Calculated properties

r2SCAN run on AlLaPt (space group Pnma, No. 62) finished: PDOS(EF) of lanthanum 5d orbitals per eV per atom of La = 0.58, PDOS(EF) of lanthanum 4f orbitals per eV per atom of La = 0.067, PDOS(EF) of platinum 5d orbitals per eV per atom of Pt = 0.12, PDOS(EF) of aluminum 3p orbitals per eV per atom of Al = 0.32